DFT results

crystal & space group & system & method & remark & result \\
\hline
Sc4AgZnGa2 & R-3m & neutral Sc vacancy (8-fold site), 32-atom cell & r2SCAN+SOC & - & density of states within about 0.4 eV of the Fermi level 0.649 states/eV per atom \\
Sn5Ge5Si2 & Cm & neutral point defect v(Si) (site 2 of 2), 36-atom cell & r²SCAN & doubtful: a label or description may not fit the structure that was computed & density of states within about 0.4 eV of the Fermi level 0.184 states/eV per atom \\
Ba2PdZn4Ge3 & C222 & Cu substituting for Zn (site 3 of 3), 1 in 12 & HSE06 & - & density of states within about 0.4 eV of the Fermi level 0.219 states/eV per atom \\
La4CSe3 & P2/c & neutral point defect v(Se) (site 3 of 3), 32-atom cell & r2SCAN+D3(BJ)-ATM & - & density of states within about 0.4 eV of the Fermi level 0.453 states/eV per atom \\
SnTa4C2As & P-6m2 & point defect W(Ta) (site 1 of 2), 1 in 16 & HSE06 & - & density of states within about 0.4 eV of the Fermi level 0.324 states/eV per atom \\
InCu4Ag & F-43m & neutral point defect v(Ag), 24-atom cell & r2SCAN+D3(BJ) & - & density of states within about 0.4 eV of the Fermi level 0.343 states/eV per atom \\
PtRh2Nb & P4/mmm & - & r2SCAN+SOC & - & density of states within about 0.4 eV of the Fermi level 0.560 states/eV per atom \\
Al2Sc6CO & Fm-3m & neutral point defect Al(i), 30-atom cell & vdW-DF3-opt1 & - & density of states within about 0.4 eV of the Fermi level 0.537 states/eV per atom \\
YScPd & Pnma & Au substituting for Pd, 1 in 8 & OFR2 & - & density of states within about 0.4 eV of the Fermi level 1.056 states/eV per atom \\
tetragonal dichromium boride & - & - & optB88-vdW & - & density of states within about 0.4 eV of the Fermi level 0.846 states/eV per atom \\
ordered SrPt2Ga0.5Al1.5 & P-4m2 & - & r2SCAN+D3(BJ)-ATM & - & density of states within about 0.4 eV of the Fermi level 0.441 states/eV per atom \\
Rh6SnSb & Fm-3m & In substituting for Sn, 1 in 4 & TM & - & density of states within about 0.4 eV of the Fermi level 0.977 states/eV per atom \\
Nb3Si2 & P4/mbm & point defect Fe(Nb) (4-fold site), 16.7% Fe & WC & - & density of states within about 0.4 eV of the Fermi level 0.633 states/eV per atom; spin polarisation near the Fermi level -11.89 %; net spin moment of the cell 2.354 μB; largest spin moment on one atom 2.226 μB \\
NiPt2Co4Fe3 & P4mm & neutral point defect Pt(Fe) (site 2 of 3), 40-atom cell & r²SCAN & - & density of states within about 0.4 eV of the Fermi level 0.590 states/eV per atom; spin polarisation near the Fermi level -58.27 %; net spin moment of the cell 69.56 μB; largest spin moment on one atom 3.111 μB \\
ordered Ta0.25Nb0.75Mo & Pmmm & - & AM05 & - & density of states within about 0.4 eV of the Fermi level 0.720 states/eV per atom \\
Pt2IrZr & P4/mmm & neutral point defect N(i), 32-atom cell & HSE06 & - & density of states within about 0.4 eV of the Fermi level 0.390 states/eV per atom \\
ZnAg2AsS4 & I-4 & - & r2SCAN-L & doubtful: the cell's symmetry or starting geometry may have kept it from a lower structure & density of states within about 0.4 eV of the Fermi level 0.308 states/eV per atom \\
ZrHfCSb & P6_3mc & - & GGA-PBEsol & - & density of states within about 0.4 eV of the Fermi level 0.439 states/eV per atom \\
NiPd2CoFe4 & P4/mmm & neutral point defect v(Co), 32-atom cell & r²SCAN & - & density of states within about 0.4 eV of the Fermi level 0.683 states/eV per atom; spin polarisation near the Fermi level -63.16 %; net spin moment of the cell 59.57 μB; largest spin moment on one atom 3.159 μB \\
Ag2MgBa4 & P6_3/mmc & - & HSE06 & - & density of states within about 0.4 eV of the Fermi level 0.816 states/eV per atom \\
CuYSi & P6_3/mmc & neutral point defect v(Y), 24-atom cell & r2SCAN+D3(BJ)-ATM & - & density of states within about 0.4 eV of the Fermi level 0.439 states/eV per atom \\
MgZrGa2 & P4/mmm & Zn substituting for Ga, 1 in 16 & SOGGA & - & density of states within about 0.4 eV of the Fermi level 0.322 states/eV per atom \\
Sc10As3Se3 & P31m & - & HSE03 & - & density of states within about 0.4 eV of the Fermi level 0.575 states/eV per atom \\
Pd2InF8 & C2/m & - & HISS & - & density of states within about 0.4 eV of the Fermi level 0.121 states/eV per atom \\
ZrRuAl & P31m & neutral Zr-on-Al antisite, 27-atom cell & SCAN & - & density of states within about 0.4 eV of the Fermi level 0.627 states/eV per atom \\
PtCaP & P-3m1 & neutral point defect v(Pt), 54-atom cell & r2SCAN+SOC & doubtful & density of states within about 0.4 eV of the Fermi level 0.412 states/eV per atom \\
InHf2N & P6_3/mmc & - & r2SCAN+SOC & - & density of states within about 0.4 eV of the Fermi level 0.330 states/eV per atom \\
La6PS5 & C2/m & - & r²SCAN & - & density of states within about 0.4 eV of the Fermi level 0.496 states/eV per atom \\
La2Rh2Au & Cmmm & neutral Au-on-Rh antisite, 25-atom cell & HSE06 & - & density of states within about 0.4 eV of the Fermi level 0.520 states/eV per atom \\
Al6NiCo & P-6m2 & - & r²SCAN & - & density of states within about 0.4 eV of the Fermi level 0.303 states/eV per atom \\
In3Pt12Rh & P4/mmm & - & LDA & - & density of states within about 0.4 eV of the Fermi level 0.930 states/eV per atom \\
Al3NiCoRu & P4mm & point defect Si(Al) (next to 6 Al, 4 Co and 4 Ni), 1 in 12 & HSE06 & - & density of states within about 0.4 eV of the Fermi level 0.256 states/eV per atom; spin polarisation near the Fermi level 2.85 %; net spin moment of the cell 3.139 μB; largest spin moment on one atom 1.165 μB \\